Calculated properties

ScNi2P2 (space group I4/mmm) / r2SCAN / quadrupole coupling size (Ni) 4.28 MHz / highest NQR line (Ni) 2.14 MHz / field gradient Vzz (P) 4.93 ×10²¹ V/m² / field gradient's asymmetry (P) 0.00
LaFe2Ge2 (space group I4/mmm) / r2SCAN / plasma frequency 3.61 eV / rms Fermi velocity 3.92 ×10⁵ m/s / resistivity times mean free path 18.5 ×10⁻¹⁶ Ω m² / lowest plasma frequency 3.49 eV / highest plasma frequency 3.84 eV / resistivity times mean free path along best axis 16.8 ×10⁻¹⁶ Ω m²
LaIrPtGa5 (space group Imm2) / r2SCAN / energy of formation -0.7 eV per atom
Ti2Zn2Ga (space group Cmmm) / r2SCAN / states at the Fermi level 0.66 per eV per atom